α-cristobalite SiO2(101) with a surface NH2 density of 4.9 nm⁻², band of the rock of CH2 bonded to C and N (mixed with the rock of CH3 bonded to C; rock of CH3 bonded to N; the higher in wavenumber of 2 such; one mode per cell) at the reacting site after the step N-H* + Hf(NEtMe)4 → N-Hf(NEtMe)3* + HNEtMe, cell area 1.6 nm² | rev-vdW-DF2 (remark: such values missed their lab check in r2SCAN+rVV10; one of several forms of this termination; the product may have lower forms) | harmonic wavenumber 1129 cm-1
otherwise H-covered Si(001)-2×1, band of the umbrella of SiH3 bonded to Si (2 modes per cell) at the reacting site after the step Si2H6(g) → SiH3* + SiH3* (at the two atoms of one dimer (bare Si and bare Si)), 2.4 nm² cell | r²SCAN+rVV10 (remark: the product may have lower forms) | harmonic wavenumber (intensity-weighted mean) 857 cm-1 | harmonic wavenumber with D in place of H 638 cm-1
β-Si3N4(0001) with 6.0 NH2 and 6.0 NH per nm², band of the symmetric N-C stretch of CH3 bonded to N (mixed with the rock of CH3 bonded to N; 3 modes per cell) at the reacting site after the step N-H* + Hf(NMe2)4 → N-Hf(NMe2)3* + HNMe2, 1.5 nm² cell | rev-vdW-DF2 (remark: such values missed their lab check in r2SCAN+rVV10; the product may have lower forms) | harmonic wavenumber (intensity-weighted mean) 947 cm-1
(010) facet of beta-phase Ga2O3 hydroxylated to 5.8 terminal and 5.8 bridging OH sites per nm², band of the O-H stretch of hydrogen-bonded OH bonded to two Ga (the 3rd highest in wavenumber of 4 such; 2 modes per cell), cell area 1.4 nm² | rev-vdW-DF2 (remark: such values missed their lab check in r2SCAN+rVV10) | harmonic wavenumber (intensity-weighted mean) 3053 cm-1
4H-carborundum, Cl_C–H_i pair, 4H polytype, charge -1, C1 but nearly Cs symmetry, local vibrational mode: the 3rd highest of 3 | PBEsol at r²SCAN's lattice | harmonic wavenumber 1382 cm-1
saturated GaN(10-10) with one Ga–OH bond per topmost Ga and one N–H bond per topmost N, band of the antisymmetric Ga-N stretch of NH bonded to three Ga (mixed with the skeletal bend at NH bonded to three Ga; skeletal bend at Ga bonded to three N and O; 11 modes per cell), cell area 1.0 nm² | r²SCAN+rVV10 (remark: less sure, as it couples to atoms that were held) | harmonic wavenumber (intensity-weighted mean) 597 cm-1 | harmonic wavenumber with D in place of H 553 cm-1
hydroxylated monoclinic HfO2(-111), with 2.3 terminal OH and 2.3 bridging OH per nm², band of the bend of OH bonded to two Hf (the 2nd highest in wavenumber of 5 such; 2 modes per cell) at the reacting site after the step O-H* + HfI4 → O-HfI3* + HI, 1.3 nm² cell | DFT-PBEsol (remark: such values missed their lab check in r2SCAN+rVV10; the product may have lower forms) | harmonic wavenumber (intensity-weighted mean) 1021 cm-1